Simulation summary

OH- and H-passivated Ge(100)-2×1 (one of each per dimer, OH lining one side of the row and H the other), N atom (in C8H25HfN4; bonded to H, 2 C and Hf) of reacted Hf(NMe2)4 (turned into C8H26HfN4O (with H2O from the slab, on Ge and O)), 0.78 nm⁻² coverage by PBEsol ΔSCF on r2SCAN+rVV10 geometries (remark: its lab check passed, but had no case like this; other products may be lower) → N 1s binding energy (referenced to the vacuum level of the adsorbate-free surface, calibrated to one measured line) 404.64 eV
trimethylsilylated α-cristobalite SiO2(101) (2.4 OSiMe3/nm², 2.4 OH/nm²), N atom (in NH; bonded to H, and to C and Si of the surface; accepting an H bond from O, donating an H bond to O) of reacted NH (turned into CH4N (with CH3 from the slab, on Si)), 0.61 nm⁻² coverage by r2SCAN ΔSCF on r2SCAN+rVV10 geometries (remark: its lab check passed, but had no case like this; one of several forms of this termination; other products may be lower) → N 1s binding energy (referenced to the vacuum level of the adsorbate-free surface, calibrated to one measured line) 403.52 eV
bare, unpassivated (-111) surface of the monoclinic polymorph of HfO2, N atom (in C4H12NSi; bonded to 2 C and Si, and to Hf of the surface) of the adsorbed product of the step SiH2(NEt2)2 → SiH2(NEt2)* + NEt2*, 0.76 nm⁻² coverage by r2SCAN ΔSCF on r2SCAN+rVV10 geometries (remark: its lab check passed, but had no case like this; the product may have lower forms) → N 1s binding energy (referenced to the vacuum level of the adsorbate-free surface, calibrated to one measured line) 404.34 eV
bare cubic TaN(100), distorted, surface N atom (bonded to 5 Ta, and to Mo of the adsorbate; 0.6 Å below the adsorbate-free surface's top heavy atom) beside intact adsorbed MoCl5, coverage 0.65 per nm² by r2SCAN ΔSCF on r2SCAN+rVV10 geometries (remark: its lab check passed, but had no case like this; the thin slab distorts; the surface is metastable, as it has a lower form; may be in another magnetic state; the slab is probably too thin, so it may be 0.4 eV off) → BE(N 1s) relative to the Fermi edge with single-line experimental calibration 397.94 eV, N 1s core-level shift with respect to the substrate line -0.48 eV, initial-state contribution to the N 1s core-level shift relative to the substrate peak -0.50 eV, core-hole screening contribution to the N 1s BE shift relative to the substrate signal 0.02 eV
La2O3(0001) (hexagonal, hydroxylated, 10.0 OH/nm²), N atom (in C6H18N3Ta; bonded to 2 C and Ta; N-C 1.44 to 1.45 Å, N-Ta 2.04 Å) of the adsorbed product of the step O-H* + O-Ta(NMe2)4* → (O)2Ta(NMe2)3* + HNMe2 (earlier: Ta(NMe2)5 binds at O-H and loses NMe2 as HNMe2), 0.83 nm⁻² coverage by r2SCAN ΔSCF on r2SCAN+rVV10 geometries (remark: its lab check passed, but had no case like this; one of several forms of this termination; the surface is metastable, as it has a lower form; the product may have lower forms; a little less sure, as it converged slowly) → N 1s binding energy (referenced to the vacuum level of the adsorbate-free surface, calibrated to one measured line) 401.22 eV
clean a-Al2O3 slab, N atom (bonded to 2 C and Si, and to Al of the surface) of intact adsorbed SiMe3(NMe2), 0.90 nm⁻² coverage by HSE06 ΔSCF on r2SCAN+rVV10 geometries (remark: its lab check passed, but had no case like this; one small patch, and a learned potential made the glass; at best metastable, as a reacted form is lower) → N 1s binding energy (referenced to the vacuum level of the adsorbate-free surface, calibrated to one measured line) 405.62 eV
hydroxylated m-ZrO2(-111) at a bridging OH coverage of 4.5 nm⁻², N atom (bonded to H, C and Si, and to Zr of the surface) of intact adsorbed SiH2(NHtBu)2, 0.75 nm⁻² coverage by r2SCAN ΔSCF on r2SCAN+rVV10 geometries (remark: its lab check passed, but had no case like this; a bond of the surface opens) → N 1s binding energy (referenced to the vacuum level of the adsorbate-free surface, calibrated to one measured line) 402.99 eV
AlN(10-10), with one NH2 on each top Al and one H on each top N, surface N atom (bonded to H and Al, and to Zr of the adsorbate; accepting an H bond from N, donating an H bond to N; level with the adsorbate-free surface's top heavy atom) beside the adsorbed product of the step N-H* + ZrCp(NMe2)3 → N-Zr(C5H5)(NMe2)2* + HNMe2, coverage 1.08 per nm² by HSE06 ΔSCF on r2SCAN+rVV10 geometries (remark: its lab check passed, but had no case like this; the product may have lower forms) → N 1s binding energy (referenced to the vacuum level of the adsorbate-free surface, calibrated to one measured line) 399.83 eV, N 1s core-level shift with respect to the substrate line -1.11 eV
pristine β-Ga2O3(010), N atom (bonded to 2 C and Hf, and to Ga of the surface; N-C 1.49 to 1.50 Å, N-Hf 2.20 Å, N-surface Ga 2.02 Å) of intact adsorbed HfCp(NMe2)3, 0.73 nm⁻² coverage by r2SCAN ΔSCF on r2SCAN+rVV10 geometries (remark: its lab check passed, but had no case like this; the surface is metastable, as it has a lower form; partly dissociated, with a bond stretched by over 18%; a bond of the surface opens) → N 1s binding energy (referenced to the vacuum level of the adsorbate-free surface, calibrated to one measured line) 404.78 eV
a-Al2O3/a-InGaZn4O7 stack, added N atom (bonded to 1 Zn at 1.93 Å, 1 Ga at 1.94 Å and 2 Al at 1.95 to 2.03 Å; 1.2 Å into the amorphous Al2O3 from the interface) at an O vacancy with 2 N in place of 2 O beside it (charge 0; 1.3 Å into the amorphous Al2O3 from the interface) in a stack by r2SCAN ΔSCF on HSE06 geometries (remark: atoms' shifts narrowly missed their lab check; one small model of the interface; includes a wider rearrangement of the stack; atoms move off their sites) → core-level N 1s binding energy (on a scale that puts the mean O 1s line of the amorphous Al2O3 at 531 eV, calibrated to one measured line of each element) 396.48 eV
β-Si3N4(0001) surface with 6.0 NH2 and 6.0 NH groups per nm², N atom (in Cl5H5HfN3Si2; bonded to 2 H, Si and Hf; donating an H bond to Cl) of the adsorbed product of the step Hf-N-H* + Si2Cl6 → Hf-N-Si(SiCl3)Cl2* + HCl (earlier: HfCl4 binds at N-H and loses Cl as HCl, then NH3 replaces the grafted group's Cl with NH2, releasing HCl (three times); SiCl3 = trichlorosilyl), 0.67 nm⁻² coverage by r2SCAN ΔSCF on r2SCAN+rVV10 geometries (remark: its lab check passed, but had no case like this; the product may have lower forms) → N 1s binding energy (referenced to the vacuum level of the adsorbate-free surface, calibrated to one measured line) 402.04 eV, N 1s core-level shift with respect to the substrate line 1.62 eV, initial-state contribution to the N 1s core-level shift relative to the substrate peak 0.89 eV, core-hole screening contribution to the N 1s BE shift relative to the substrate signal 0.73 eV
TiN(111), with a full layer of NH in the places of the next N, surface N atom (bonded to 3 Ti, and to Ti of the adsorbate; 0.1 Å above the adsorbate-free surface's top heavy atom) beside the adsorbed product of the step N-TiCl3* + H → N-TiCl2* + HCl (earlier: TiCl4 binds at N-H and loses Cl as HCl), coverage 1.08 per nm² by PBEsol ΔSCF on r2SCAN+rVV10 geometries (remark: its lab check passed, but had no case like this; an idealized termination; the product may have lower forms) → BE(N 1s) relative to the Fermi edge with single-line experimental calibration 396.57 eV, N 1s core-level shift with respect to the substrate line -0.86 eV